| formula | space group | case | functional | remark | result | measured |
|---|---|---|---|---|---|---|
| NbSiC2 | R3m | - | PET-OMAD-S (machine-learned potential) | - | energy of formation 0.11 eV per atom | - |
| rhombohedral Al4C3 | R-3m | -0.5% biaxial strain in the (0001) plane | DFT (PBEsol) | - | static permittivity 17.0 | - |
| NaAlSi | P4/nmm | - | DFT (PBEsol) | - | energy of formation -0.09 eV per atom | - |
| In2GaN3 | I4/mmm | on the lattice of Sc2GaN3 | DFT (PBEsol) | - | computed band gap 0.79 eV | - |
| HfMoC | P3m1 | - | PET-OMat-S (machine-learned potential) | - | bulk modulus 198 GPa | - |
| Ir-Rh-Al compound IrRhAl₂ | P4/mmm | superlattice, 2/2 stacking | DFT (PBE) | doubtful: it includes the strain energy of another functional's geometry | energy of formation -0.94 eV per atom | - |
| AlB2-type NbB2 | P6/mmm | -2% uniaxial strain along [11-20] | DFT (PBE) | - | density of states within about 0.2 eV of the Fermi level 0.339 states/eV per atom; mean Fermi velocity 8.362 10⁵ m/s | - |
| B1 niobium carbide | - | - | r2SCAN meta-GGA | - | bulk modulus 313 GPa | bulk modulus 296 GPa |